tetragonal GeNiPd (P4/nmm), r2SCAN-optimized geometry
functional: GGA-PBEsol
ballistic conductance per area (across the (001) plane): 0.248 ×10¹⁵ S/m²
ballistic conductance per area (across the (100) plane): 0.293 ×10¹⁵ S/m²
ballistic conductance per area (across the (110) plane): 0.286 ×10¹⁵ S/m²
ballistic conductance per area (across the (101) plane): 0.284 ×10¹⁵ S/m²
ballistic conductance per area (across the (111) plane): 0.275 ×10¹⁵ S/m²

orthorhombic Rh<sub>5</sub>Ti<sub>3</sub> (Pbam), r2SCAN-relaxed structure, c < a < b
functional: r²SCAN
ballistic conductance per area (across the (001) plane): 0.414 ×10¹⁵ S/m²
ballistic conductance per area (across the (100) plane): 0.364 ×10¹⁵ S/m²
ballistic conductance per area (across the (010) plane): 0.449 ×10¹⁵ S/m²
ballistic conductance per area (across the (110) plane): 0.382 ×10¹⁵ S/m²
ballistic conductance per area (across the (101) plane): 0.383 ×10¹⁵ S/m²
ballistic conductance per area (across the (011) plane): 0.414 ×10¹⁵ S/m²

orthorhombic GeRh<sub>2</sub> (Pnma), structure optimized with r2SCAN, axes chosen so that c > a > b
functional: r2SCAN+SOC
ballistic conductance per area (across the (111) plane): 0.485 ×10¹⁵ S/m²

orthorhombic AuGa (Pnma), structure optimized with r2SCAN, axes chosen so that c > a > b
functional: r2SCAN+SOC
ballistic conductance per area (across the (111) plane): 0.555 ×10¹⁵ S/m²

orthorhombic AgCa (Cmcm), r2SCAN cell and atomic positions, with b > c > a
functional: LAK
ballistic conductance per area (across the (001) plane): 0.646 ×10¹⁵ S/m²
ballistic conductance per area (across the (100) plane): 0.458 ×10¹⁵ S/m²
ballistic conductance per area (across the (010) plane): 0.510 ×10¹⁵ S/m²
ballistic conductance per area (across the (110) plane): 0.481 ×10¹⁵ S/m²
ballistic conductance per area (across the (101) plane): 0.600 ×10¹⁵ S/m²
ballistic conductance per area (across the (011) plane): 0.640 ×10¹⁵ S/m²

orthorhombic RuSiTi (Pnma), structure optimized with r2SCAN, axes chosen so that c > a > b
functional: GGA-PBEsol
ballistic conductance per area (across the (001) plane): 0.151 ×10¹⁵ S/m²
ballistic conductance per area (across the (100) plane): 0.125 ×10¹⁵ S/m²
ballistic conductance per area (across the (010) plane): 0.154 ×10¹⁵ S/m²
ballistic conductance per area (across the (110) plane): 0.145 ×10¹⁵ S/m²
ballistic conductance per area (across the (101) plane): 0.141 ×10¹⁵ S/m²
ballistic conductance per area (across the (011) plane): 0.159 ×10¹⁵ S/m²

Pt2Mo-type Ni<sub>2</sub>V
functional: LAK
remark: not checked against measurements
ballistic conductance per area (across the (001) plane): 0.572 ×10¹⁵ S/m²
ballistic conductance per area (across the (100) plane): 1.50 ×10¹⁵ S/m²
ballistic conductance per area (across the (010) plane): 1.11 ×10¹⁵ S/m²
ballistic conductance per area (across the (110) plane): 1.35 ×10¹⁵ S/m²
ballistic conductance per area (across the (101) plane): 1.43 ×10¹⁵ S/m²
ballistic conductance per area (across the (011) plane): 1.02 ×10¹⁵ S/m²

orthorhombic CaPdSn (Pnma), structure optimized with r2SCAN, axes chosen so that c > a > b
functional: HSE06
ballistic conductance per area (across the (111) plane): 0.380 ×10¹⁵ S/m²

tetragonal MgPPd<sub>5</sub> (P4/mmm)
functional: GGA-PBEsol
remark: not checked against measurements
ballistic conductance per area (across the (001) plane): 0.455 ×10¹⁵ S/m²
ballistic conductance per area (across the (100) plane): 0.341 ×10¹⁵ S/m²
ballistic conductance per area (across the (110) plane): 0.368 ×10¹⁵ S/m²
ballistic conductance per area (across the (101) plane): 0.413 ×10¹⁵ S/m²
ballistic conductance per area (across the (111) plane): 0.409 ×10¹⁵ S/m²
ballistic conductance per area (mean over all planes): 0.417 ×10¹⁵ S/m²

orthorhombic Cu<sub>4</sub>Ge<sub>4</sub>Sc<sub>3</sub> (Immm), r2SCAN-relaxed structure, a < b < c
functional: LAK
ballistic conductance per area (across the (001) plane): 0.184 ×10¹⁵ S/m²
ballistic conductance per area (across the (100) plane): 0.289 ×10¹⁵ S/m²
ballistic conductance per area (across the (010) plane): 0.253 ×10¹⁵ S/m²
ballistic conductance per area (across the (110) plane): 0.296 ×10¹⁵ S/m²
ballistic conductance per area (across the (101) plane): 0.283 ×10¹⁵ S/m²
ballistic conductance per area (across the (011) plane): 0.252 ×10¹⁵ S/m²

GeNb3S6 (P63/mcm), r2SCAN structure
functional: HSE06
ballistic conductance per area (across the (0001) plane): 0.0601 ×10¹⁵ S/m²
ballistic conductance per area (across the (10-10) plane): 0.266 ×10¹⁵ S/m²
ballistic conductance per area (across the (11-20) plane): 0.267 ×10¹⁵ S/m²
ballistic conductance per area (across the (10-11) plane): 0.250 ×10¹⁵ S/m²

orthorhombic Rh<sub>3</sub>Te<sub>2</sub> (Cmcm), r2SCAN cell and atomic positions, with b > c > a
functional: HSE06
ballistic conductance per area (across the (001) plane): 0.389 ×10¹⁵ S/m²
ballistic conductance per area (across the (100) plane): 0.629 ×10¹⁵ S/m²
ballistic conductance per area (across the (010) plane): 0.377 ×10¹⁵ S/m²
ballistic conductance per area (across the (110) plane): 0.608 ×10¹⁵ S/m²
ballistic conductance per area (across the (101) plane): 0.580 ×10¹⁵ S/m²
ballistic conductance per area (across the (011) plane): 0.378 ×10¹⁵ S/m²

Mg4Rh7As6 (Im-3m), r2SCAN structure
functional: r²SCAN
ballistic conductance per area (across the (001) plane): 0.252 ×10¹⁵ S/m²
ballistic conductance per area (across the (110) plane): 0.268 ×10¹⁵ S/m²
ballistic conductance per area (across the (111) plane): 0.277 ×10¹⁵ S/m²

CaCu2Si2 (I4/mmm), r2SCAN structure
functional: r²SCAN
ballistic conductance per area (across the (001) plane): 0.676 ×10¹⁵ S/m²
ballistic conductance per area (across the (100) plane): 0.562 ×10¹⁵ S/m²
ballistic conductance per area (across the (110) plane): 0.555 ×10¹⁵ S/m²
ballistic conductance per area (across the (101) plane): 0.590 ×10¹⁵ S/m²
ballistic conductance per area (across the (111) plane): 0.569 ×10¹⁵ S/m²

LuOs2Si2 (I4/mmm)
functional: LAK
remark: not checked against measurements
ballistic conductance per area (across the (001) plane): 0.684 ×10¹⁵ S/m²
ballistic conductance per area (across the (100) plane): 0.600 ×10¹⁵ S/m²
ballistic conductance per area (across the (110) plane): 0.567 ×10¹⁵ S/m²
ballistic conductance per area (across the (101) plane): 0.625 ×10¹⁵ S/m²
ballistic conductance per area (across the (111) plane): 0.577 ×10¹⁵ S/m²
ballistic conductance per area (mean over all planes): 0.634 ×10¹⁵ S/m²

cubic Laves phase Pd<sub>2</sub>Sr, r2SCAN-optimized geometry
functional: r2SCAN+SOC
ballistic conductance per area (across the (001) plane): 0.235 ×10¹⁵ S/m²
ballistic conductance per area (across the (110) plane): 0.234 ×10¹⁵ S/m²
ballistic conductance per area (across the (111) plane): 0.242 ×10¹⁵ S/m²

L12 GaPt<sub>3</sub>, r2SCAN-optimized geometry
functional: r2SCAN+SOC
remark: the lattice has imaginary phonons at 295 K in one or more functionals
ballistic conductance per area (across the (001) plane): 0.570 ×10¹⁵ S/m²
ballistic conductance per area (across the (110) plane): 0.535 ×10¹⁵ S/m²
ballistic conductance per area (across the (111) plane): 0.567 ×10¹⁵ S/m²

hexagonal GaHfPd (P-62c), r2SCAN-optimized geometry
functional: LAK
ballistic conductance per area (across the (0001) plane): 0.308 ×10¹⁵ S/m²
ballistic conductance per area (across the (10-10) plane): 0.0987 ×10¹⁵ S/m²
ballistic conductance per area (across the (11-20) plane): 0.102 ×10¹⁵ S/m²
ballistic conductance per area (across the (10-11) plane): 0.220 ×10¹⁵ S/m²

orthorhombic Ag<sub>2</sub>BiO<sub>3</sub> (Pnna), r2SCAN-relaxed structure, a < b < c
functional: r²SCAN
remark: its Fermi surface is small, so slight doping could change this greatly
ballistic conductance per area (across the (111) plane): 0.0439 ×10¹⁵ S/m²

rhombohedral dibarium nitride (R-3m), r2SCAN-optimized geometry
functional: r2SCAN+SOC
remark: without dispersion, so weakly bound layers or chains may lie too far apart
ballistic conductance per area (across the (0001) plane): 0.0591 ×10¹⁵ S/m²
ballistic conductance per area (across the (10-10) plane): 0.229 ×10¹⁵ S/m²
ballistic conductance per area (across the (11-20) plane): 0.241 ×10¹⁵ S/m²
ballistic conductance per area (across the (10-11) plane): 0.228 ×10¹⁵ S/m²

C15 Laves phase BaPd<sub>2</sub>, r2SCAN-optimized geometry
functional: GGA-PBEsol
ballistic conductance per area (across the (001) plane): 0.143 ×10¹⁵ S/m²
ballistic conductance per area (across the (110) plane): 0.147 ×10¹⁵ S/m²
ballistic conductance per area (across the (111) plane): 0.153 ×10¹⁵ S/m²

ZrNiH3 (Cmcm), r2SCAN structure, axes a < c < b
functional: LAK
ballistic conductance per area (across the (111) plane): 0.573 ×10¹⁵ S/m²

C40 TaSi2 (P6222)
functional: r2SCAN+SOC
remark: not checked against measurements
ballistic conductance per area (across the (0001) plane): 0.332 ×10¹⁵ S/m²
ballistic conductance per area (across the (10-10) plane): 0.358 ×10¹⁵ S/m²
ballistic conductance per area (across the (11-20) plane): 0.372 ×10¹⁵ S/m²
ballistic conductance per area (across the (10-11) plane): 0.383 ×10¹⁵ S/m²
ballistic conductance per area (mean over all planes): 0.374 ×10¹⁵ S/m²

tetragonal pentaniobium trisilicide (I4/mcm), r2SCAN-optimized geometry
functional: GGA-PBEsol
ballistic conductance per area (across the (001) plane): 0.435 ×10¹⁵ S/m²
ballistic conductance per area (across the (100) plane): 0.403 ×10¹⁵ S/m²
ballistic conductance per area (across the (110) plane): 0.408 ×10¹⁵ S/m²
ballistic conductance per area (across the (101) plane): 0.415 ×10¹⁵ S/m²
ballistic conductance per area (across the (111) plane): 0.416 ×10¹⁵ S/m²